According to r2SCAN, the C$_{\mathrm{O}}$-H$_{\mathrm{i}}$ associate in hafnium dioxide (Pca2$_{1}$, #29) (charge -1, at a 4-fold site of O, C1 symmetry, local vibrational mode: the highest of 3, mainly a stretch of C-H) has an isotope shift of the harmonic wavenumber (D in place of the defect's H) of -789.9 cm-1, a harmonic H/D wavenumber ratio (D in place of the defect's H) of 1.360 and an isotope shift of the harmonic wavenumber (¹³C in place of ¹²C at the defect's C) of -8.8 cm-1.
At the HSE06 on r2SCAN+rVV10 geometries level, Ti-substituted Pca2₁ Hf$_{0.5}$Zr$_{0.5}$O$_{2}$, 6.25% of cation sites ((001) thin film, in-plane biaxial strain -2%, one Hf$_{15}$Zr$_{15}$Ti$_{2}$O$_{64}$ quasirandom supercell, homogeneous ferroelectric switching with the path passing through the tetragonal polymorph) (remark: not checked against measurements) shows a switching barrier of 58.7 meV per formula unit.
At the DLPNO-CCSD(T)/CBS//B3LYP-D4 plus ωB97M-V/SMD solvation level, water attack on Si(SiH$_{3}$)$_{3}$-H (a cluster analogue of silicon) with Si–H bond rupture in aqueous media (microsolvated by 3 additional waters, in pure water, associative channel) (remark: this method missed its lab check; in ωB97M-V/SMD it lies below a neighboring minimum, so is no barrier from that side) shows a Gibbs energy of the first transition state relative to the separated reactants (Si-O forms and 2 H transfers, 25 °C) of 140.5 kJ/mol.
At the PBE0-D3(BJ)//ωB97X-D3(BJ) level, the gas-phase ion-pair formation e⁻ + Co(C2Me2)(CO)(NO) → Co(C2Me2)(CO)⁺ + NO⁻ + e⁻ (C2Me2: 2-butyne) (remark: not checked against measurements) shows a thermochemical threshold energy at 0 K of 8.02 eV.
According to RPBE//rev-vdW-DF2, CH$_{3}$CCH* → CH$_{2}$CCH* + H* on W(110) has an activation barrier from the adsorbed reactant of 0.79 eV and an energy of the transition state relative to the gas-phase reactant of -2.74 eV.
According to r2SCAN+rVV10, the reaction Si-CH3 + HF → Si-F + CH4 of one molecule with one Si-CH3 bond in amorphous SiC:H dielectric whose H atomic fraction is 42% (represented by Si$_{40}$C$_{44}$H$_{60}$) (at one 1.88 Å bond picked as typical, with the attacked Si bonded to 1 H and 3 C, and the leaving C to 3 H and 1 Si at angles of 109°, 111° and 115° to the bond, with the molecule beside it, before it reacts) (remark: the glass is a bond-switching model) has a Bader charge of the attacked Si of 2.74 e, a Bader charge of the leaving C of -0.76 e, a Bader charge of the molecule's F of -0.80 e and a Bader charge of the transferred H of 0.70 e.
At the r2SCAN level, a Si dangling bond (backed by three N) near the interface of Si3N4 on the polar faces of GaN (5.1 Å into the amorphous Si3N4 from interface 2, the N face, (000-1), of GaN against Si3N4, total charge 0, reaction: Si• + HF → Si-F + H) (remark: one path at one site in one model; a higher saddle may be missing; more than one step, with one saddle converged; not checked against measurements) shows a reverse barrier of 0.51 eV.
At the r2SCAN ΔSCF level, a Zn atom (neighbours O at 1.95, 1.98, 1.99 and 2.48 Å; H at 1.77 Å; nearest metal Zn at 2.89 Å; 1.77 Å from the defect) at interstitial H (charge -1; as H on metal; nearest metals Zn at 1.8 Å, In at 1.9 Å, Zn at 2.5 Å, In at 2.7 Å and Ga at 3.3 Å) in amorphous oxide with a metal composition of In:Ga:Zn = 3:1:2 (remark: not checked against measurements; a learned potential made the glass; usually not the lowest form at this charge; includes a lasting rearrangement of the glass; without the cell's charged background, about 0.2 eV higher per unit of positive charge) shows a core-level Zn 2p binding-energy shift (relative to its element's mean in the defect-free film) of 0.06 eV.
According to DD-r2SCAN, the v$_{\mathrm{O}}$ defect in theta-aluminium oxide (C2/m, #12) (ground-state configuration in each charge state) (remark: the supercell may bias an open shell's anisotropy; not checked against measurements) has a lowest principal value of the elastic dipole (positive if it expands the crystal) (charge -1, Fermi level at the valence band top) of -3.3 eV, a middle principal value of the elastic dipole (positive if it expands the crystal) (charge -1, Fermi level at the valence band top) of 1.3 eV and a highest principal value of the elastic dipole (positive if it expands the crystal) (charge -1, Fermi level at the valence band top) of 5.7 eV.
According to r2SCAN, the F$_{\mathrm{i}}$ defect in rhombohedral barium titanium oxide (remark: the spin is unsure; a lower state may be missing; the guest may have taken a host atom's site) has a unpaired electrons (charge +2) of 1 and a local moment on the F atom (charge +2, in its PAW sphere) of 0.00 μB.
According to ωB97X-D3(BJ), gaseous RuCl2(NH2)⁺ (triplet, cation of: amidodichlororuthenium) has a zero-point energy of 0.799 eV, a lowest harmonic wavenumber of 61 cm-1 and a highest harmonic wavenumber of 3580 cm-1.
At the optB88-vdW//r2SCAN+rVV10 level, the reaction C6H9* + H2O → hexyne + OH* at a full inhibitor layer of 3-hexyne (bound by hexyne → C6H9* + ½ H2; 3.2 per nm²) on clean Ru(0001) (slab cell with a surface area of 1.57 nm²) (remark: r2SCAN+rVV10 missed its lab check on layers' densities and losses) shows a reaction energy (from the separated reactants to the adsorbed products) of -0.51 eV, a reaction energy (from the separated reactants to the separated products) of 1.82 eV, a reaction energy (from the separated reactants to the separated products, with the surface annealed) of 1.55 eV and a desorption energy of the gaseous product of 2.33 eV.
According to CCSD(T)//PBE0-D3(BJ), the gas-phase reaction LuMe3 → LuMe2 + Me (remark: not checked against measurements) has a bond dissociation enthalpy at 298 K of 275.5 kJ/mol.
At the r2SCAN level, cobalt disilicide (Fm$\bar{3}$m, #225) (C1 (fluorite) structure, fully relaxed tensile deformation in the [110] direction) shows a transverse strain (along [001], at 1% tensile strain) of -0.6 %, a transverse strain (along [001], at 2.5% tensile strain) of -1.3 %, a transverse strain (along [001], at 5% tensile strain) of -2.4 %, a transverse strain (along [001], at 7.5% tensile strain) of -3.2 %, a transverse strain (along [001], at 10% tensile strain) of -3.9 % and a transverse strain (along [001], at 12.5% tensile strain) of -4.5 %.
At the ωB97X-D3(BJ) level, the gas-phase reaction Ru(C2H5)Cp(CO)2 + cyclo[OSiH2OSiH2] → Ru(OSiH2OSiH2CH2CH3)Cp(CO)2 (second reactant: a molecular model of a siloxane ring of two Si; surface modeled: silica) shows a reaction entropy at 298 K and 1 bar of -146.1 J/(mol K) and a zero-point contribution to the reaction enthalpy of 1.2 kJ/mol.
At the r2SCAN+rVV10 level, a free-standing (001) film of 6 cation layers cut from monoclinic (P21/c) ZrO2 (at -1.5% biaxial strain, bare) (remark: this method missed its lab check) shows a change from the bulk in the spacing between cation layers 1 and 2 (counted from the surface, mean of both faces) of 1.3 %, a change from the bulk in the spacing between cation layers 2 and 3 (counted from the surface, mean of both faces) of 1.0 % and a change from the bulk in the spacing between cation layers 3 and 4 (counted from the surface, mean of both faces) of 0.9 %.
At the RPBE level, Cl at the Σ7 (321)[-111] symmetric tilt grain boundary in fcc Ir (one solute atom per 0.83 nm²) (remark: only its sign in r2SCAN was checked against measurements) shows a Rice-Wang change in the work of separation per solute atom (negative if embrittling) (solute at its most stable site on either fracture surface) of -4.60 eV.
According to harmonic transition-state theory on r2SCAN+rVV10//rev-vdW-DF2, the reaction Mo(HBr)N* → MoN* + HBr* on Mo/N-terminated β-Mo2N(001) (remark: the same calculation in rev-vdW-DF2 missed its lab check on barriers) has a log10 of the forward rate constant in s⁻¹ (200 °C) of 9.7, a log10 of the forward rate constant in s⁻¹ (300 °C) of 10.1, a log10 of the forward rate constant in s⁻¹ (400 °C) of 10.5 and a log10 of the backward rate constant in s⁻¹ (300 °C, per site at unit coverages) of 12.4.
At the rev-vdW-DF2 level, the band of the symmetric Si-Cl stretch of Cl bonded to Si (mixed with the skeletal bend at Si bonded to C, two Cl and O; one mode per cell) at the reacting site after the step O-H* + Si(nPr)Cl3 → O-Si(nPr)Cl2* + HCl on amorphous SiO2 with 4.1 OH per nm² (1.5 nm² cell) (remark: one small patch, and a learned potential made the glass; the product may have lower forms) shows a mean length of the stretching bonds of 2.070 Å.
At the r2SCAN+rVV10 on r2SCAN geometries level, one impact of a neutral 75 eV Ar atom on bare Si(100), with buckled dimers (p(2×2)) (incident along the normal, aimed at a point 0.1 Å from the highest Si atom, on a line that passes 0.10 Å from Si at the top and 1.82 Å from Si 1.4 Å below the top, slab at 0 K) (remark: not checked against measurements; one trajectory, not a mean) shows a lasting energy change (of the relaxed slab and whatever left it, at rest, over the untouched slab and the free projectile) of 8.80 eV.
According to RPBE on r2SCAN geometries, Mo interstitial in a-W$_{36}$Si$_{14}$N$_{50}$ (seeded in the largest open-volume sites and relaxed, site-averaged) (remark: the same calculation in r2SCAN missed its lab check; a learned potential made the glass; the electronic state varies in some hops; the glass settled further at some sites; single hops understate the barrier to diffusion) has a barrier of the easiest single hop of 1.25 eV and a solution energy at the easiest hop's saddle (against bulk Mo) of 1.94 eV.
At the rev-vdW-DF2 level, the reaction AlH(iPr-amd)* → AlH* + iPr-amd* on Al/Co-terminated CoAl(110) (iPr-amd: N,N'-diisopropylacetamidinate) (remark: a much lower path may exist; DFT didn't follow the whole path) shows a Al-N distance in the transition state (breaking bond) of 2.83 Å, a magnitude of the transition state's imaginary frequency (rigid slab) of 60 cm-1, a net Bader charge on the adsorbate in the transition state of -0.29 e and a zero-point correction to the forward barrier of -0.04 eV.
According to PBEsol on HSE06 geometries, the v$_{\mathrm{In}}$ defect in bixbyite indium sesquioxide (Ia$\bar{3}$, #206) (charge +1, spin 1, on the In site with 6 O at a mean 2.19 Å, about C1 symmetry, nucleus: In with 6 O at 2.11 to 2.23 Å, 2.18 Å from the atom with the most spin) (remark: a lower, rearranged state exists; the state is in doubt; the isotropic part lacks core polarization) has an isotropic ¹¹⁵In hyperfine coupling a of -49.5 MHz and an axial ¹¹⁵In hyperfine coupling b (A∥ = a + 2b) of -0.77 MHz.
According to ωB97M-V//ωB97X-D3(BJ), the gas-phase dissociative electron attachment e⁻ + Pd(allyl)(NH2) → Pd(NH2) + allyl⁻ (remark: not checked against measurements; unsure, as CCSD(T) disagrees) has a thermochemical threshold energy at 0 K of 2.02 eV.